Simulation summary

PBE predicts that the (111) L12-ordered PtFe3 surface (8.6 Å film) has a work function of 4.82 eV.

optB86b-vdW gives a neutral scandium monovacancy (V(Sc)) in orthorhombic ScNbO4 (space group Pmc2_1) (24-atom cell, from the pure elements) (remark: doubtful: it includes the strain energy of another functional's geometry) an E_form of 13.90 eV.